{"formula": "LiBaBi", "sg": "P63/mmc", "case": "at 600 K", "xc": "r²SCAN+rVV10", "lattice thermal conductivity [W/(m K)]": 1.3, "isotopically pure lattice thermal conductivity [W/(m K)]": 1.3, "lattice thermal conductivity in 100 nm grains [W/(m K)]": 1.1, "lattice thermal diffusivity [mm²/s]": 1.1, "isochoric heat capacity [MJ/(m³ K)]": 1.24, "heat capacity weighted anharmonic linewidth percent of frequency": 2.9}
{"formula": "TaBO4", "sg": "I4_1/amd, tetragonal", "xc": "DFT-r2SCAN", "rms displacement along one axis at 298 K (Ta) [Å]": 0.042, "rms displacement along one axis at 298 K (B) [Å]": 0.056, "rms displacement along one axis at 298 K (O) [Å]": 0.061}